1. TiN(001)/m-HfO2(010)/TiN(001) stack, Hf atom (bonded to 4 O at 1.94 to 2.08 Å and 1 F at 2.06 Å; bonded to the added F; 3.4 Å into the monoclinic HfO2(010) from the electrode's outer plane) at interstitial F (2.0 Å into the monoclinic HfO2(010) from the electrode's outer plane) in a stack: LAK ΔSCF on r2SCAN geometries (remark: atoms' shifts narrowly missed their lab check; one small model of the interface; the stack has a lower, rebuilt form; includes a wider rearrangement of the stack; atoms move off their sites; without the defect, a final state screened by an electron from the metal, up to 1 eV under the poorly screened one; a final state screened by an electron from the metal, up to 1 eV under the poorly screened one; the frozen core made Hf's shifts 21% too large in test molecules) defect-induced shift in the Hf 4f binding energy of the same atom 1.00 eV
2. Ag [Fm-3m, #225], Zn_Ag: RPBE + defect scattering theory residual resistivity per atomic percent in the dilute limit 0.681 μΩ cm per at.%
3. amorphous InGaZnO4 of low density (4.75 g/cm³), O atom (neighbours Zn at 1.90 Å (which has 4 O), In at 2.07 Å (4 O), In at 2.08 Å (5 O); 2.93 Å from the defect) at interstitial H (charge -1; as H on metal; nearest metals In at 1.8 Å, Ga at 3.0 Å, Ga at 3.0 Å, In at 3.0 Å and Zn at 3.1 Å): LAK on r2SCAN geometries (remark: such values missed their lab check; a learned potential made the glass; usually not the lowest form at this charge) ¹⁷O C_Q 3.42 MHz, quadrupolar asymmetry parameter ηQ 0.56
4. single Mo adatom on a single pseudomorphic layer of Ti on Ta(110): GGA-PBEsol (remark: the program warned about an electronic state; the added element's arrangement is assumed) exchange-reaction energy with a surface atom -1.077 eV